Calculated properties

When the initial uptake of (1-ethyl-1,4-cyclohexadiene)(ethylbenzene)ruthenium after the inhibitor bis(dimethylamino)dimethylsilane (100 Pa; a full layer wherever it stays) on bare Ru(0001) surface versus a methylated amorphous SiO2 surface used to model SiOCH, with 2.8 Si-CH3 and 1.4 OH per nm² (gas-phase precursor at a pressure of 10 Pa) is calculated with transition-state theory on optB88-vdW//r2SCAN+rVV10 (no better than guessing on published processes) (remark: r2SCAN+rVV10 missed its lab check on sticking probabilities; first steps on ideal surfaces, not a film's selectivity; one patch of a glass that a learned potential made; the slab may have a lower form; this approach missed its lab check on selectivity; uptake on Ru(0001) is rough; uptake on SiOCH may be too low), the log10 of the uptake rate on Ru(0001) over that on SiOCH (150 °C) is -10.0.